DFT results

With MS2, we obtain for Cd6S5Se in Cm, #8 a calculated largest E_g near the Fermi energy of 1.340 eV and a calculated highest occupied to lowest unoccupied eigenvalue gap of 1.340 eV.
Calculations on the Pt_Se[0] defect (site 1 of 2) in a sheet of Pt2SSe3 (supercell of 24 atoms) with rVV10 yield an electron affinity of 4.56 eV.
Calculations on Zr5Te6 (zirconium telluride) in P-3m1, #164 with r2SCAN+SOC (remark: doubtful: it includes the strain energy of another functional's geometry) yield a formation energy of -1.03 eV per atom.
With PBEsol+DMFT, we obtain for Mn substituting for Al (site 1 of 2) in D022 VAl3 in I4/mmm (6.67% Mn) a maximum PM-phase persistent d-shell moment of 3.309 μ_B and an instantaneous d-shell moment (maximum over sites) of 3.495 μ_B.